DFT results

compound	system	functional	remark	result
Mo substituting for Al at the Σ5 (310)[001] symmetric tilt grain boundary in CsCl-type RuAl	3.55 solute atoms per nm²	PBEsol + Landauer transport	the same calculation in r2SCAN missed its lab check on pure metals' clean boundaries; the solute hardly binds there; the solute's site lies off the boundary plane; may not be converged	solute-induced increase in specific grain boundary resistance 0.18 fΩ m²; specific resistance 2.43 fΩ m²; 1 − T̄ (T̄ = mean electron transmission probability) 76.1 %; Landauer conductance per unit area 0.3136 ×10¹⁵ S/m²
Co at the interface of a Σ13 (510)[001] symmetric tilt bicrystal of fcc Cu	solute in place of Cu, solute density per area 1.02 nm⁻²	PBEsol + Landauer transport	the same calculation in r2SCAN missed its lab check on pure metals' clean boundaries; the functionals differ widely on the added resistance; what a magnetic solute adds depends strongly on the functional; may not be converged	solute-induced increase in specific grain boundary resistance 0.069 fΩ m²; specific resistance 0.181 fΩ m²; 1 − T̄ (T̄ = mean electron transmission probability) 17.0 %; Landauer conductance per unit area 0.9400 ×10¹⁵ S/m²
interstitial O in a bcc Mo Σ27 (1 -4 1)/(-11 -4 5) asymmetric GB with 35.4° misorientation	ML-potential energy ranking 83 of 87 (1 = lowest energy), solute loading 0.79 atoms per nm²	r2SCAN + Landauer transport	this method missed its lab check on pure metals' clean boundaries; it moved off that site as it relaxed	solute-induced increase in specific grain boundary resistance 0.043 fΩ m²; specific resistance 0.988 fΩ m²; mean reflection coefficient for electrons arriving from the (1 -4 1) grain 55.0 %; mean reflection coefficient for electrons arriving from the (-11 -4 5) grain 54.3 %; Landauer conductance per unit area 0.5531 ×10¹⁵ S/m²
boron impurity at the Σ5 (210)[001] symmetric tilt boundary in fcc iridium	interstitial, 1.21 solute atoms/nm²	r2SCAN + Landauer transport	this method missed its lab check on pure metals' clean boundaries; may not be converged	solute-induced increase in specific grain boundary resistance 0 fΩ m²; specific resistance 0.456 fΩ m²; 1 − T̄ (T̄ = mean electron transmission probability) 48.4 %; Landauer conductance per unit area 1.060 ×10¹⁵ S/m²
substitutional Zn on Al sites at the θ-CuAl2 (101)[010] symmetric tilt boundary	1.08 solutes per nm² of boundary	PBEsol + Landauer transport	the same calculation in r2SCAN missed its lab check on pure metals' clean boundaries; a lower structure of the clean boundary exists; may not be converged	solute-induced increase in specific grain boundary resistance -0.018 fΩ m²; specific resistance 0.620 fΩ m²; 1 − T̄ (T̄ = mean electron transmission probability) 38.5 %; Landauer conductance per unit area 0.6217 ×10¹⁵ S/m²
boron on the Si sublattice at the Σ11 (113)[1-10] symmetric tilt grain boundary in fluorite CoSi2	1.07 solutes per nm² of boundary	r2SCAN + Landauer transport	this method missed its lab check on pure metals' clean boundaries; may not be converged	solute-induced increase in specific grain boundary resistance -0.18 fΩ m²; specific resistance 1.80 fΩ m²; 1 − T̄ (T̄ = mean electron transmission probability) 59.1 %; Landauer conductance per unit area 0.3276 ×10¹⁵ S/m²
interstitial H at the Σ7 (321)[-111] symmetric tilt grain boundary in CsCl-type NiAl	1.09 solute atoms per nm²	LAK + Landauer transport	the same calculation in r2SCAN missed its lab check on pure metals' clean boundaries; may not be converged	solute-induced increase in specific grain boundary resistance -0.021 fΩ m²; specific resistance 0.769 fΩ m²; 1 − T̄ (T̄ = mean electron transmission probability) 44.5 %; Landauer conductance per unit area 0.5785 ×10¹⁵ S/m²
Ni replacing Si at a (101) twin boundary in NiSi (MnP-type)	0.99 solutes per nm² of boundary	PBEsol + Landauer transport	the same calculation in r2SCAN missed its lab check on pure metals' clean boundaries; a lower structure may exist; may not be converged	solute-induced increase in specific grain boundary resistance 0.64 fΩ m²; specific resistance 2.24 fΩ m²; 1 − T̄ (T̄ = mean electron transmission probability) 58.6 %; Landauer conductance per unit area 0.2614 ×10¹⁵ S/m²
manganese impurity at the Σ5 (210)[001] symmetric tilt boundary in fcc rhodium	solute in place of Rh, solute density per area 6.19 nm⁻²	PBEsol + Landauer transport	the same calculation in r2SCAN missed its lab check on pure metals' clean boundaries; what a magnetic solute adds depends strongly on the functional; may not be converged	solute-induced increase in specific grain boundary resistance 0.212 fΩ m²; specific resistance 0.529 fΩ m²; 1 − T̄ (T̄ = mean electron transmission probability) 55.4 %; Landauer conductance per unit area 1.046 ×10¹⁵ S/m²
O interstitial at the asymmetric 22° (10 -9 -1 7)/(5 -11 6 7) grain boundary in hcp Ru	ML-potential energy ranking 70 of 136 (1 = lowest energy), solute loading 0.84 atoms per nm²	r2SCAN + Landauer transport	this method missed its lab check on pure metals' clean boundaries	solute-induced increase in specific grain boundary resistance 0.066 fΩ m²; specific resistance 0.729 fΩ m²; mean reflection coefficient for electrons arriving from the (10 -9 -1 7) grain 53.1 %; mean reflection coefficient for electrons arriving from the (5 -11 6 7) grain 54.2 %; Landauer conductance per unit area 0.7365 ×10¹⁵ S/m²
B (interstitial) at the C54-TiSi2 (131) twin GB	areal solute density 2.74 atoms/nm², lattice parameters ordered a < b < c	PBEsol + Landauer transport	the same calculation in r2SCAN missed its lab check on pure metals' clean boundaries; may not be converged	solute-induced increase in specific grain boundary resistance -0.14 fΩ m²; specific resistance 1.78 fΩ m²; 1 − T̄ (T̄ = mean electron transmission probability) 52.5 %; Landauer conductance per unit area 0.2958 ×10¹⁵ S/m²
Mg substituting for Al at the Σ5 (210)[001] symmetric tilt grain boundary in L12 Al3Sc	2.68 solute atoms per nm²	LAK + Landauer transport	the same calculation in r2SCAN missed its lab check on pure metals' clean boundaries; may not be converged	solute-induced increase in specific grain boundary resistance 0.26 fΩ m²; specific resistance 1.83 fΩ m²; 1 − T̄ (T̄ = mean electron transmission probability) 51.2 %; Landauer conductance per unit area 0.2805 ×10¹⁵ S/m²